Simulation summary

[rev-vdW-DF2] Al(CH3)2(ads) on (Al,Rh)-terminated RhAl(110) with CH2CHCH2(ads) already present at 3.0 nm⁻², lateral cell area: 1.01 nm²: shortest bond from adsorbate Al to surface Rh = 2.62 Å, shortest bond from adsorbate Al to surface Al = 3.00 Å, Al-C bond length within the adsorbate = 2.00 Å, longest C-H bond length within the adsorbate = 1.11 Å